Simulation summary

When CuWO3F2 [P21/m] (at 8 GPa) is calculated with DFT (r2SCAN), the net magnetic moment μ is 0.1 Bohr magnetons per atom.

When Mg2La3AlO8 [#38] is calculated with MACE-MPA-0 (machine-learned potential), the lowest q = 0 optical phonon frequency ν_opt (minus sign if imaginary) is -272.2 cm-1.